Computed values

DFT-r2SCAN predicts that ScSn$_{3}$Si$_{4}$ [Pm-3m] has an average DOS within approximately ±0.2 eV of the Fermi level of 0.581 states/eV per atom.

DFT-PBE gives BaGeCO [R3m] an average DOS within approximately ±0.2 eV of the Fermi level of 1.261 states/eV per atom and an avg. Fermi velocity v$_{F}$ of 1.495 10⁵ m/s.

PBE+D3(BJ) predicts that TaSe$_{2}$ [P6$_{3}$/mmc] has an average DOS within approximately ±0.2 eV of the Fermi level of 0.813 states/eV per atom, a shear modulus (VRH average) of 26.41 GPa, a Hill-averaged Young's modulus of 67.58 GPa, an elastic constant C$_{11}$ of 160.9 GPa, an elastic constant C$_{12}$ of 53.56 GPa and an elastic constant C$_{13}$ of 9.60 GPa.

DFT-r2SCAN predicts that Zr$_{2}$TaNbSi$_{4}$ [P2/m] ((100) in-plane biaxial strain of +2%) has an average DOS within approximately ±0.2 eV of the Fermi level of 0.548 states/eV per atom, an E$_{strained}$ − E$_{unstrained}$ of 6.129 meV atom⁻¹ and a half-trace of the in-plane stress tensor (compression negative) of 2.596 GPa.

DFT-PBEsol predicts that Mo$_{6}$CoAg [Pm-3] ((001) in-plane biaxial strain of +1.6%) has an average DOS within approximately ±0.2 eV of the Fermi level of 1.144 states/eV per atom, a spin polarisation in the vicinity of the Fermi level of -21.49 %, a maximum site-projected spin moment of 0.930 Bohr magnetons, an E$_{strained}$ − E$_{unstrained}$ of 11.54 meV atom⁻¹ and a half-trace of the in-plane stress tensor (compression negative) of 7.554 GPa.

revPBE+D3(BJ) predicts that LaGa$_{2}$ [P6/mmm] (keeping the LaCu$_{2}$ lattice) has an average DOS within approximately ±0.2 eV of the Fermi level of 0.446 states/eV per atom and an avg. Fermi velocity v$_{F}$ of 5.420 10⁵ m/s.

DFT (LDA) predicts that MgAu$_{3}$ [Pm-3m] has an average DOS within approximately ±0.2 eV of the Fermi level of 0.315 states/eV per atom.

DFT-PBE predicts that ZrHfSiGe [Pmm2] has an average DOS within approximately ±0.2 eV of the Fermi level of 0.397 states/eV per atom.

optB88-vdW gives Ta$_{2}$Ru$_{2}$CN$_{3}$ [P3m1] an average DOS within approximately ±0.2 eV of the Fermi level of 0.629 states/eV per atom.

DFT (LDA) gives Pt3IrGe2Si2 [Pm] an average DOS within approximately ±0.2 eV of the Fermi level of 0.253 states/eV per atom.

DFT-PBE predicts that Co3NiSi4 [R3] (-3% biaxial strain in the (0001) plane) has an average DOS within approximately ±0.2 eV of the Fermi level of 0.403 states/eV per atom.

WC gives MoP [F-43m] an average DOS within approximately ±0.2 eV of the Fermi level of 1.074 states/eV per atom, an avg. Fermi velocity v$_{F}$ of 2.752 10⁵ m/s, a spin polarisation in the vicinity of the Fermi level of -17.24 % and a maximum site-projected spin moment of 0.837 Bohr magnetons.